Calculated properties

crystal, symmetry, system, theory, remark, distance between the Si-Si neighbours that the load stretches most (at 10.1% shear strain) [Å]
Si, Fd-3m, "ordered alloy with Te on 1 of 16 Si sites, neutral Si15Te cell of symmetry R3m, in shear on (111) along [11-2], other stresses relaxed", r²SCAN, "the cell distorts with no load, and only one orientation of that was followed; a metastable form, as the cell has a lower one with no load", 2.385